Simulation summary

HgZnTe2 (P63mc) by PET-OMAD-S (machine-learned potential) -> K0 44 GPa
Zn5CdS5Se (#156) by GGA-PBEsol -> K0 72 GPa
AlMg5Ag4 (#123) by MACE-MPA-0 (machine-learned potential) -> K0 55 GPa
Sr4SbAsBr2 (#119) by GGA-PBEsol -> K0 29 GPa
Pb2Sn2SeS3 (Cmmm) by GGA-PBEsol -> K0 59 GPa
GaPtMg (#107) by r²SCAN -> K0 116 GPa
Co2AlSn2 (P-3m1) by MACE-MPA-0 (machine-learned potential) -> K0 131 GPa
Co6PdNi5 (Immm) by MACE-MPA-0 (machine-learned potential) -> K0 213 GPa